Formula & Symmetry & Case & Theory & Remark & Charge-state +1 relaxation volume, Fermi level pinned to the valence band edge [Å^3] & Relaxation volume for q = +1, E$_F$ at the CBM [Å^3] \\
\hline
InGaZnO$_4$ & P2/m & Li dopant on a Zn site complexed with a Sn dopant on an In site, with its cations ordered, in its lowest form at each charge & DD-r2SCAN & the pair may not be bound; not checked against measurements & -0.7 & 3.0 \\